DFT results

Na6Ga3Al3Te4O24 (I-43d) / DFT (r2SCAN) / shear modulus μ: 69 GPa / modulus of elasticity in tension: 173 GPa
Al8CO4N4 (P1) / DFT (r2SCAN) / calculated band gap: 4.01 eV
Li2GaAlO4 (R-3m) / DFT (r2SCAN) / enthalpy of formation: -2.56 eV per atom
La2SiO5 (P21/c) / QSGW / calculated band gap: 8.09 eV; vs measured: optical gap = 4.94 eV (undoped, indirect Tauc plot, diffuse reflectance)
RhTaO4 (I41md) / hybrid DFT (HSE06) / calculated direct gap Eg^dir: 2.76 eV
HfSnSe4 (P2/m) / r2SCAN+rVV10 / atomic volume: 26.0 Å^3/atom
LiCdInS3 (Cm) / HSE06+D3 / calculated direct gap Eg^dir: 2.06 eV / mass per unit volume: 4.09 g/cm^3
Hg5Ga2Se8 (I-4m2) / hybrid DFT (HSE06) / calculated direct gap Eg^dir: 0.81 eV / calculated E_gap with SO coupling: 0.69 eV / mass per unit volume: 7.06 g/cm^3 / energy relative to competing phases: 14 meV atom⁻¹; vs measured: Hg5Ga2Se8 (cubic): density = 7.3806 g/cm³ (X-ray density)
In8W7Se15S7 (R3), elements: metals / DFT (r2SCAN) / lowest E_f (antisite pair): 8.80 eV
Tl2CS3 (thallium(I) trithiocarbonate) (Cmcm) / r2SCAN+rVV10 / mass per unit volume: 5.77 g/cm^3 / energy relative to competing phases: 158 meV atom⁻¹ / cohesive energy: 3.67 eV per atom / DOS at EF: 0.07 per eV per atom
La4PbSnNF (Pmn21) / DFT (r2SCAN) / enthalpy of formation: -1.57 eV per atom
Na2Sc2Hg3 (I4/mmm) / r2SCAN+rVV10 / mass per unit volume: 7.26 g/cm^3 / energy relative to competing phases: 33 meV atom⁻¹ / cohesive energy: 2.19 eV per atom / DOS at EF: 0.64 per eV per atom
Y2RuRh (Fm-3m), (110) slab / DFT (r2SCAN) (remark: on (110), next to Ru and Y) / r2SCAN energy of CH4 fragments coadsorbed on neighboring sites: -1.47 eV
Zr4SiCN4 (R3m), (10-14) slab / DFT (r2SCAN) / specific surface energy: 2.07 J m-2
Sr2CaTeO6 (P21/c), (100) surface / DFT (r2SCAN) (remark: perhaps lowered by a distortion) / specific surface energy: 1.29 J m-2
ScAsO3 (P6322) / r2SCAN+rVV10 / total magnetic moment per atom: 0.00 Bohr magnetons per atom
Er2RhSi3 (Fmmm), (011) surface / r2SCAN+rVV10 / specific surface energy: 1.64 J m-2
Ca4GeTe2 (I-42d) / hybrid DFT (HSE06) / calculated band gap: 1.58 eV
pyrochlore lutetium stannate, Ga substituting for Sn / r2SCAN, against HSE06's band edges / dopant acceptor level above the VBM: 0.84 eV / min(ET − EV, EC − ET) for the deepest defect level: 0.84 eV
K2Cu4O(SO4)4 (P-421c) / r2SCAN+U / largest local moment: 0.73 Bohr magnetons / magnetisation μ0M: 0.00 T / energetic preference for ferromagnetism over the lowest-lying alternative ordering: -12 meV per magnetic atom
Ni7AlP (Pmmm), (115) slab, no spin / DFT-LDA / specific surface energy: 2.24 J m-2
Ni2Au3Zn2Ga (P4/nmm) / DFT (r2SCAN) / total magnetic moment per atom: 0.00 Bohr magnetons per atom
CoMnO2 (Pna21) / r2SCAN+U / OH adsorption free energy: 0.54 eV
Li2HfO3 (lithium hafnate) (C2/c) / DD-r2SCANH with spin-orbit coupling / difference between the lowest direct and fundamental band gaps (E_dir − Eg) in DD-r2SCANH: 0.12 eV
antiperovskite Co3ZnN, (100) slab / DFT (r2SCAN) / meta-GGA (r2SCAN) adsorption energy for *H: -0.54 eV
BaPt (P63/mmc), (11-24) slab / r2SCAN+rVV10 / specific surface energy: 0.86 J m-2
CsCuThTe3 (Cmcm) / DFT (r2SCAN) / shear modulus μ: 13 GPa / modulus of elasticity in tension: 32 GPa
TlSr2NbO6 (P21/c) / DFT (PBEsol) / mass per unit volume: 6.83 g/cm^3 / energy relative to competing phases: 4 meV atom⁻¹
RbGa3O5 (R-3c), (0001) slab / DFT (r2SCAN) / specific surface energy: 0.40 J m-2
Pb3Zr2TiO12 (P2/c) / r2SCAN+rVV10 / mass per unit volume: 7.69 g/cm^3 / energy relative to competing phases: 29 meV atom⁻¹ / cohesive energy: 5.67 eV per atom
Zn16Sn8Si8P31H (P1) / DFT (r2SCAN) / total magnetic moment per atom: 0.00 Bohr magnetons per atom
Li2La5Y3Si6O24(O2) (P3) / DFT (r2SCAN) / mass per unit volume: 4.81 g/cm^3 / energy relative to competing phases: 33 meV atom⁻¹ / cohesive energy: 6.61 eV per atom